Computed values

According to r2SCAN+rVV10, MgLa2As2 in P4/mbm has a shortest La–As distance of 2.96 Å and a shortest Mg–As distance of 2.98 Å.

At the r2SCAN+rVV10 level, Sn3As2Te6 in P-3 shows a shortest As–Te distance of 2.66 Å and a shortest Sn–Te distance of 3.12 Å.

At the DFT-r2SCAN level, Cu3Pd3Ni2 in Immm shows a shortest Ni–Cu distance of 2.52 Å, a shortest Ni–Pd distance of 2.52 Å and a shortest Pd–Cu distance of 2.60 Å.

According to r2SCAN+rVV10, NpCuCsTe3 in Cmcm has a shortest Cu–Te distance of 2.61 Å, a shortest Np–Te distance of 3.01 Å and a shortest Cs–Te distance of 3.78 Å.